Crystal; Space group; Method; Enthalpy of formation [eV atom⁻¹]
orthorhombic Cs4ZnPbBi2Te2; Pccm; HSE06 hybrid DFT; -0.66
orthorhombic Ni4SiB; Pnma; r2SCAN meta-GGA; -0.40